formula & space group & system & theory & remark & result & experimental value \\
\hline
RbReCl6 & R-3 & +1% biaxial strain in the (10-10) plane & DFT-PBEsol & - & atomic volume 26.5 A^3/atom & - \\
Mn2NbTa & #123 & keeping the HfNbMn2 lattice & DFT (LDA) & - & D(E) averaged from about 0.2 eV below to about 0.2 eV above EF 0.337 states/eV per atom & - \\
CuCo2Nb & #225 & keeping the NbCo2Al lattice & DFT-PBEsol & - & net spin moment 0.00 Bohr magnetons per atom & - \\
dhcp Pd & #194 & - & DFT-r2SCAN & - & density ρ 11.78 g/cm3; mean NN distance 2.758 Å; unit cell dimension a 2.758 Å; c-axis length 9.113 Å; min. NN distance for Pd 2.758 Å & Pd (Fm-3m): density = 12 g/cm³ (at STP) \\
AlSc2O & #194 & - & WC & - & theoretical energy band gap 0.00 eV & - \\
Hf2OS & P63/mmc & - & HISS & - & theoretical energy band gap 0.00 eV & - \\
Pd2Ta & #71 & -2.25% [001] uniaxial strain & DFT-HSE06 & - & theoretical energy band gap 0.00 eV & - \\
In2Te5(I) & - & - & HSE06+D3(BJ) & - & theoretical energy band gap 1.39 eV & - \\
NiZrSi2 & #99 & - & r2SCAN+rVV10 & - & D(E) averaged from about 0.4 eV below to about 0.4 eV above EF 0.347 states/eV per atom & - \\
SnPb3SSe3 & #8 & - & DFT-HSE06 & - & theoretical energy band gap 0.65 eV & - \\
CoAuNa2O4 & #8 & (100)-plane biaxial strain: +0.75% & DFT-HSE06 & - & theoretical energy band gap 3.72 eV & - \\
AgHg2InSe2S2 & Cm & - & DFT-r2SCAN & - & E_f -0.37 eV per atom & - \\
BaAuSn & P63/mmc & +1.5% biaxial strain in the (11-20) plane & r2SCAN+SOC & - & D(E) averaged from about 0.2 eV below to about 0.2 eV above EF 0.909 states/eV per atom; strain energy per atom 2.335 meV atom⁻¹; mean in-plane normal stress in the tension-positive convention 0.774 GPa & - \\
CrTaSiC3 & #156 & - & LAK & doubtful: it includes the strain energy of another functional's geometry & E_f 0.12 eV per atom & - \\
LaCuAl6 & P4/mmm & - & DFT-r2SCAN & - & atomic volume 19.2 A^3/atom & - \\
ScHg2AgSe4 & #121 & - & GW (G0W0 from HSE06) & - & theoretical minimum direct energy gap 1.750 eV & - \\